Q: What does rev-vdW-DF2 give for decomposition of adsorbed CH3C(O)CCHC(CCH)CH(C)CH2 to adsorbed CH2CH(C)C(CCH)CHC and adsorbed CH3CO on the Ru(10-15) surface (remark: not checked against measurements)?
A: The reaction energy at infinite separation of the adsorbed species is 0.12 eV.

Q: What does RPBE//r²SCAN+rVV10 give for the etch step (*Si)SiCl3 → *SiCl + SiCl2(g) (SiCl2 leaving) on Si(111), with one H on each top Si atom (1.15 nm² cell) (remark: r2SCAN+rVV10 missed its lab check on desorption)?
A: The ΔE to the separated products is 1.05 eV and the energy of the desorbed gaseous product relative to its adsorbed state is -0.14 eV.

Task: estimate the RPBE//rev-vdW-DF2 result for HCN* → CH* + N* on Co(0001) (remark: not checked against measurements).
Answer: reaction energy at infinite separation of the adsorbed species 0.16 eV

Task: estimate the RPBE//rev-vdW-DF2 result for the reaction Al(acac)(CH3)* → Al(CH3)* + acac* on Mo(110) (acac: acetylacetonate) (remark: this method puts whole depositions too far uphill).
Answer: reaction energy at infinite separation of the adsorbed species 0.10 eV

Task: estimate the RPBE//rev-vdW-DF2 result for the reaction CH3CHC* → CH2CHC* + H* on Co/Si-terminated CoSi(100) (remark: not checked against measurements).
Answer: reaction energy at infinite separation of the adsorbed species 0.38 eV

Task: estimate the rev-vdW-DF2//r²SCAN+rVV10 result for the reaction N-[C2H6ClSi]* + MoO2Cl2 → N-MoOCl2(O[C2H6ClSi])* at a full inhibitor layer of dichlorodimethylsilane (bound by SiMe2Cl2 + H* → SiC2H6Cl* + HCl; 2.6 per nm²) on a-Si3N4 with 4.3 NH2/nm² and 4.3 NH/nm² (1.16 nm² periodic slab model) (remark: not checked against measurements; its edge-sharing tetrahedra may be unusually reactive; one patch of a glass that a learned potential made; the slab has a lower form).
Answer: ΔEr for forming the adsorbed products from the non-interacting reactants -0.44 eV

Q: What does r²SCAN+rVV10//rev-vdW-DF2 give for CH2CCH2* → CH2CCH* + H* on Ir(111) (remark: not checked against measurements)?
A: The reaction energy at infinite separation of the adsorbed species is -0.20 eV.

Q: What does optB88-vdW//r²SCAN+rVV10 give for the reaction [C2H3O2]* + Ru(dmpd)2 → dmpd* + [C2H3O2]Ru(dmpd) (Ru(dmpd)2 = bis(2,4-dimethylpentadienyl)ruthenium) at a full inhibitor layer of acetic acid (bound by AcOH + OH* → C2H3O2* + H2O; 3.4 per nm²), less one molecule per cell, on amorphous SiO2 with 4.1 OH/nm² (1.45 nm² periodic slab model) (remark: not checked against measurements; a spectator ligand has slipped on or left its metal; one patch of a glass that a learned potential made; the slab has a lower form)?
A: The ΔEr for forming the adsorbed products from the non-interacting reactants is 0.25 eV.

Q: What does r²SCAN+rVV10//rev-vdW-DF2 give for CH2CH* + O* → CH2C* + OH* on Rh(111) (remark: not checked against measurements; the slab's lower magnetic state isn't used)?
A: The reaction energy at infinite separation of the adsorbed species is -0.25 eV.

Q: What does rev-vdW-DF2 give for the reaction Al(C2H5)(EtCp)* → Al(EtCp)* + C2H5* on Al/Ni-terminated NiAl(110) (remark: this method puts whole depositions too far uphill)?
A: The reaction energy at infinite separation of the adsorbed species is -0.10 eV.

Q: What does rev-vdW-DF2//r²SCAN+rVV10 give for the reaction [C4H9O3P]H* + Hf(OtBu)4 → [C4H9O3P]Hf(OtBu)3* + tBuOH (Hf(OtBu)4 = tetrakis(tert-butoxo)hafnium) at a full inhibitor layer of butylphosphonic acid (bound by BuPO3H2 → PC4H10O3* + ½ H2; 5.4 per nm²), less one molecule per cell, on bare Cu(111) (1.48 nm² cell) (remark: not checked against measurements; a chelated product may be lower; a product has no bond to the surface, and might desorb; the reference layer relaxed to a lower form; the separated products may be too high)?
A: The ΔE_rxn (separated reactants → separated products) is 1.41 eV.

Task: estimate the rev-vdW-DF2 result for the dissociation of adsorbed HCHO into adsorbed HCO and H on the Al/Sc-terminated Al3Sc(111) surface (remark: not checked against measurements).
Answer: reaction energy at infinite separation of the adsorbed species 0.38 eV

Task: estimate the rev-vdW-DF2 result for the reaction Ta(C2H5)(CH3)3Cl* → Ta(C2H4)(CH3)3Cl* + H* on Al-terminated Al3Ta(110) (remark: this method puts whole depositions too far uphill).
Answer: reaction energy at infinite separation of the adsorbed species 0.47 eV

Q: What does r²SCAN+rVV10 give for the reaction O-H* + HfCl4 → O-HfCl3* + HCl at a full inhibitor layer of butanethiol (bound by BuSH + OH* → C4H9S* + H2O; 3.3 per nm²), less one molecule per cell, on amorphous HfO2 with 6.7 OH per nm² (1.19 nm² cell) (remark: not checked against measurements; one patch of a glass that a learned potential made; the separated products may be too high)?
A: The ΔE_rxn (separated reactants → separated products) is -0.58 eV.

Task: estimate the rev-vdW-DF2 result for SiH4* + Br* → SiH3* + HBr* on W(110) (remark: not checked against measurements).
Answer: reaction energy at infinite separation of the adsorbed species 2.14 eV

Task: estimate the r²SCAN on r²SCAN+rVV10 geometries result for the reaction Si-C + H2O → Si-OH + H-C of one molecule with one Si-C bond in hydrogenated amorphous silicon carbonitride (a-SiCN:H, 39 at.% H, Si36N22C28H54 cell) (scission of one 1.92 Å bond chosen for its low-lying transition state, with 2 N and 2 C around the attacked silicon and 1 H and 3 Si around the leaving carbon, whose other bonds lie 93°, 102° and 146° from it) (remark: the same calculation in r2SCAN+rVV10 missed its lab check on reaction energies; the glass is a bond-switching model).
Answer: net reaction energy E_rxn (reference: molecule in vacuum and empty glass matrix, negative values favorable) -0.90 eV

Q: What does rev-vdW-DF2 give for the surface reaction of acac ligands with adsorbed N2H4 to adsorbed Hacac and NH2NH on Ni(111) (Hacac: acetylacetone (enol), acac: acetylacetonate) (remark: not checked against measurements)?
A: The reaction energy at infinite separation of the adsorbed species is -0.05 eV.

Q: What does rev-vdW-DF2 give for the decomposition CH3OH* → CH2OH* + H* over Ni-terminated δ-Ni2Si(100), indexed with b < a < c (remark: not checked against measurements)?
A: The reaction energy at infinite separation of the adsorbed species is 0.45 eV.

Q: What does optB88-vdW//r²SCAN+rVV10 give for the reaction C3H9OSi* + H* → C3H10OSi at a full inhibitor layer of (dimethylamino)trimethylsilane (bound by SiMe3(NMe2) + H* → SiC3H9* + C2H7N; 2.7 per nm²) on a-WO3 surface (4.1 OH nm⁻²) representing the native oxide of tungsten (1.46 nm² periodic slab model) (remark: r2SCAN+rVV10 missed its lab check on layers' densities and losses; one patch of a glass that a learned potential made)?
A: The reaction energy ΔE, products fully separated is 2.75 eV.

Task: estimate the r²SCAN+rVV10//rev-vdW-DF2 result for the reaction Al(N(CH3)2)2(Me-amd)* → Al(N(CH3)2)(Me-amd)* + N(CH3)2* on Al-terminated RuAl(100) (Me-amd: N,N'-dimethylacetamidinate) (remark: this method puts whole depositions too far uphill).
Answer: reaction energy at infinite separation of the adsorbed species 0.67 eV

Task: estimate the optB88-vdW//r²SCAN+rVV10 result for the reaction O-H* + SnCl4 → O-SnCl3* + HCl on amorphous Si2N2O (1.7 NH2/nm², 3.4 OH/nm², 3.4 NH/nm²) (1.18 nm² periodic slab model) (remark: not checked against measurements; its edge-sharing tetrahedra may be unusually reactive; one patch of a glass that a learned potential made; the slab has a lower form).
Answer: ΔEr for forming the adsorbed products from the non-interacting reactants -0.48 eV, ΔE_rxn (separated reactants → separated products) -0.22 eV and energy cost of desorbing the volatile by-product 0.26 eV

Task: estimate the RPBE//rev-vdW-DF2 result for H loss from adsorbed CH3C(CH)(CH2)NH2 to give CH3C(C)(CH2)NH2* and H* on β-Mo2N(001) with Mo/N termination (remark: not checked against measurements).
Answer: reaction energy at infinite separation of the adsorbed species -0.17 eV

Task: estimate the optB88-vdW//rev-vdW-DF2 result for SiHN(CH3)2* → N(CH3)2* + SiH* on Si-terminated CoSi2(111) (remark: not checked against measurements).
Answer: reaction energy at infinite separation of the adsorbed species 0.15 eV

Task: estimate the rev-vdW-DF2 result for the SiBr2I(a) → SiBr2(a) + I(a) step on the C49-TiSi2(021) slab terminated by Si (bulk cell with a < c < b) (remark: not checked against measurements; the surface itself rearranges; a bond is so stretched that an adsorbate may be little more than its pieces).
Answer: reaction energy at infinite separation of the adsorbed species -0.57 eV